Calculations on a F_O-Si_Zr pair in monoclinic zirconia (charge 0, spin 1/2, on the O site with 4 Zr at a mean 2.21 Å, about C1 symmetry, nucleus: Zr with 7 O at 2.05 to 2.28 Å, 3.43 Å from the atom with the most spin) with r2SCAN on HSE06 geometries (remark: this charge is never the stable one) yield a quadrupole coupling eQVzz/h of ⁹¹Zr of -18.4 MHz and a net spin on the atom (in its Voronoi cell) of 0.012 electrons. Calculations on F-decorated O vacancy near the interface of amorphous La2O3 on amorphous SiO2 (0.5 Å into the a-La2O3 from interface 1) with HISS (remark: one site in one model; includes a wider rearrangement of the stack; not checked against measurements) yield a binding energy (positive if bound) relative to a free F atom (charge 0 before and after) of 4.48 eV and a binding energy (positive if bound) relative to a free F atom (Fermi level at the CBM of amorphous La2O3) of 6.99 eV.